Calculated properties

Task: estimate the PBEsol on HSE06 geometries result for the vacancy–hydrogen complex (V_B–Hᵢ) in h-boron nitride (at the measured lattice, charge -1, spin 1/2, about C2v symmetry, nucleus: N with 3 B at 1.43 to 1.47 Å, 2.45 Å from the atom with the most spin, mean of 2 alike).
Answer: ¹⁴N isotropic hyperfine coupling constant 7.14 MHz, ¹⁴N dipolar HFCC A_dip (A∥ = A_iso + 2A_dip) 1.45 MHz, e²Qq/h (¹⁴N) -0.05 MHz and N↑ − N↓ in the atom's Voronoi cell 0.023 electrons

Q: What does hybrid DFT (HSE06) give for the boron–vacancy complex (B_Al–V_Al) in 2H-aluminum nitride (charge -2, spin 1/2, about C1 symmetry, nucleus: N with 1 B at 1.59 Å and 2 Al at 1.94 to 1.95 Å, with the most spin)?
A: The ¹⁴N isotropic hyperfine coupling constant is 31.2 MHz, the ¹⁴N dipolar HFCC A_dip (A∥ = A_iso + 2A_dip) is 38.7 MHz, the e²Qq/h (¹⁴N) is 4.64 MHz, the η_Q is 0.48, the N↑ − N↓ in the atom's Voronoi cell is 0.829 electrons and the atomic s spin population ρ_s (PAW sphere) is 0.022 electrons.

Task: estimate the DD-PBE0 on HSE06 geometries result for a nitrogen-site vacancy in beta-silicon nitride [P6₃/m] (charge 0, spin 1/2, on the N site with 3 Si at a mean 1.73 Å, about Cs symmetry, nucleus: N with 3 Si at 1.73 Å, 1.73 Å from the atom with the most spin).
Answer: ¹⁴N isotropic hyperfine coupling constant 29.1 MHz, ¹⁴N dipolar HFCC A_dip (A∥ = A_iso + 2A_dip) 3.58 MHz, e²Qq/h (¹⁴N) -2.19 MHz and N↑ − N↓ in the atom's Voronoi cell 0.073 electrons

Q: What does hybrid DFT (HSE06) give for the fluorine–vacancy complex (F_O–V_Si) in sinoite (disilicon dinitride oxide) (charge -2, spin 1/2, about C1 symmetry, nucleus: N with 3 Si at 1.72 to 1.76 Å, 2.63 Å from the atom with the most spin)?
A: The ¹⁴N isotropic hyperfine coupling constant is 9.02 MHz, the ¹⁴N dipolar HFCC A_dip (A∥ = A_iso + 2A_dip) is 2.82 MHz, the e²Qq/h (¹⁴N) is -2.19 MHz, the η_Q is 0.07, the N↑ − N↓ in the atom's Voronoi cell is 0.048 electrons and the atomic s spin population ρ_s (PAW sphere) is 0.004 electrons.